DFT results

Calculations on NbMn4Zn (F-43m, No. 216) with DFT (r2SCAN) yield an optical absorption per unit volume of a small spherical particle in water between 400 and 700 nm of 12 μm²/μm³ and an optical absorption per unit volume of a small spherical particle in water between 700 and 1350 nm of 2.9 μm²/μm³.

Calculations on Cs2Mg2S3 (C2/m, No. 12) with r²SCAN+rVV10 shifted to the HSE06 gap yield a static refractive index n(0) of 1.94, a high-frequency dielectric constant of 3.75, a n(589 nm) of 2.00, an optical birefringence (λ → ∞) of 0.024, an optical anisotropy Δn (589 nm) of 0.023 and an Abbe's number of 22.

With r²SCAN+rVV10, we obtain for MoBi2S (C2/m) a mean imaginary part of the interband dielectric function from 800 to 2500 nm of 19.

With DFT (r2SCAN), we obtain for SrRh6GeSb3 (P-6m2, No. 187) a reflection dip wavelength λ_dip of 610 nm and a R at the reflectance dip of 50 %.

With DFT (r2SCAN), we obtain for Ba2Sn7 (R-3m, No. 166) a bare Drude plasma energy of 3.51 eV, a minimum unscreened plasma energy over polarizations of 3.13 eV, a position of the lowest plasmon resonance of 11.23 eV, a plasmonic figure of merit −ε′/ε″ at 633 nm of 1.1, an opaque-surface solar absorptance α_sol of 24 % and a visible transmittance T_vis at a film thickness of 10 nm of 22 %.

With DFT (r2SCAN), we obtain for Ru2NbSi (P4/mmm, No. 123) a modulus of the niobium nuclear quadrupole coupling e²Qq/h of 51.2 MHz, a highest NQR transition frequency for Nb of 8.54 MHz, a zz component of the Si electric-field-gradient tensor in its principal axis system of -1.65 ×10²¹ V/m² and a Si quadrupolar asymmetry parameter η_Q of 0.00.

Calculations on Ca3BiP (Pnma, No. 62) with r²SCAN+rVV10 yield an elastic modulus c11 of 68.7 GPa, an elastic modulus c12 of 25.5 GPa, an elastic modulus c13 of 33.2 GPa, an elastic modulus c22 of 74.1 GPa, an elastic modulus c23 of 25.2 GPa and an elastic modulus c33 of 61.7 GPa.

With DFT (r2SCAN), we obtain for K7BaLu2B15O30 (R32, No. 155) a modulus of the lutetium nuclear quadrupole coupling e²Qq/h of 530 MHz and a highest NQR transition frequency for Lu of 114 MHz.

With r²SCAN+rVV10, we obtain for Sr3PdBi3 (C2/m, No. 12) a plasma energy of 2.14 eV, a v_F,rms of 3.63 ×10⁵ m/s, a λ × ρ_0 of 42.1 ×10⁻¹⁶ Ω m², a min. plasma freq. of 1.50 eV, a ħω_p (max) of 2.52 eV and a resistivity scaling figure of merit ρλ for the best axis of 30.5 ×10⁻¹⁶ Ω m².

Calculations on Er2Co2Al (Immm, No. 71) with DFT (r2SCAN) yield an average volume per atom of 18.0 Å³/atom.

With DFT (r2SCAN), we obtain for MgSnSiO5 (C2/c, No. 15) a per-atom electron population of the occupied Sn(5s) states of 0.6, a centre of gravity of the occupied Sn 5s states with respect to the top of the valence band of -6.94 eV, a per-atom electron population of the occupied Sn(5p) states of 0.9, a centre of gravity of the occupied Sn 5p states with respect to the top of the valence band of -4.35 eV, a per-atom electron population of the occupied Si(3p) states of 0.9 and a centre of gravity of the occupied Si 3p states with respect to the top of the valence band of -4.34 eV.

With DFT (r2SCAN), we obtain for CrCoB3 (Cmcm) an average volume per atom of 7.7 Å³/atom.

Calculations on ScRhPt6 (P4/mmm) with DFT (r2SCAN) yield a plasma energy of 4.96 eV, a v_F,rms of 3.88 ×10⁵ m/s, a λ × ρ_0 of 9.22 ×10⁻¹⁶ Ω m², a min. plasma freq. of 4.71 eV, a ħω_p (max) of 5.08 eV and a resistivity scaling figure of merit ρλ for the best axis of 9.12 ×10⁻¹⁶ Ω m².

With r²SCAN+U, we obtain for Tl2MoF5 (C2/c) a zz component of the Tl electric-field-gradient tensor in its principal axis system of 5.17 ×10²¹ V/m², a Tl quadrupolar asymmetry parameter η_Q of 0.71, a zz component of the Mo electric-field-gradient tensor in its principal axis system of 7.55 ×10²¹ V/m², a Mo quadrupolar asymmetry parameter η_Q of 0.31, a modulus of the molybdenum nuclear quadrupole coupling e²Qq/h of 4.02 MHz and a highest NQR transition frequency for Mo of 1.18 MHz.

With DFT (r2SCAN), we obtain for Y2FeGe4 (Amm2, No. 38) a DOS at E_F of 0.39 per eV per atom.

Calculations on MnPt2Zn8 (Immm) with DFT (r2SCAN) yield an average Mn Bader charge of 0.53 e, an average Pt Bader charge of -1.21 e and an average Zn Bader charge of 0.24 e.

Calculations on MgTe (P63/m) with r²SCAN+rVV10 yield a per-atom electron population of the occupied Te(5s) states of 1.9, a centre of gravity of the occupied Te 5s states with respect to the top of the valence band of -9.81 eV, a per-atom electron population of the occupied Te(5p) states of 5.3 and a centre of gravity of the occupied Te 5p states with respect to the top of the valence band of -1.28 eV.

Calculations on NaSnClF2 (P21/m) with DFT (r2SCAN) yield a CBM effective mass of 0.86 m₀.

With DFT (r2SCAN), we obtain for Mg2RhIn (P4/mmm, No. 123) a hyperbolic bandwidth of 0.00 eV and a mean imaginary part of the interband dielectric function from 800 to 2500 nm of 38.

Calculations on Na2LiNi3O6 (P-1, No. 2) with hybrid DFT (HSE06) yield a calculated bandgap energy of 2.20 eV.

Calculations on SnAsSe4 (C2/m, No. 12) with r²SCAN+rVV10 yield a resistivity–mean free path product along the worst axis of 81.8 ×10⁻¹⁶ Ω m².

Calculations on Li3Al2CrO6 (C2/m, No. 12) with r²SCAN+U yield an electron effective mass for density of states calculations of 15 m₀, a 300 K effective density of conduction-band states N_C of 1.5e+21 cm⁻³, an energy of the next same-spin conduction band above the lowest conduction band of 0.00 eV, an effective mass of a hole (m*_h) of 5.2 m₀, a hole DOS mass m_dh of 5.6 m₀ and an effective valence band density of states (300 K) of 3.3e+20 cm⁻³.

With DFT (r2SCAN), we obtain for Mg4InGa (P4/mmm, No. 123) an In 5s projected DOS at the Fermi level (states/eV per In atom) of 0.035, an In 5p projected DOS at the Fermi level (states/eV per In atom) of 1.02, a Ga 4s projected DOS at the Fermi level (states/eV per Ga atom) of 0.025 and a Ga 4p projected DOS at the Fermi level (states/eV per Ga atom) of 1.06.

Calculations on CsAuF6 (R-3) with DFT (r2SCAN) yield an elastic modulus c11 of 29.9 GPa, an elastic modulus c12 of 10.1 GPa, an elastic modulus c13 of 5.2 GPa, an elastic modulus c33 of 35.4 GPa, an elastic modulus c44 of 2.3 GPa and an elastic modulus c14 of 0.2 GPa.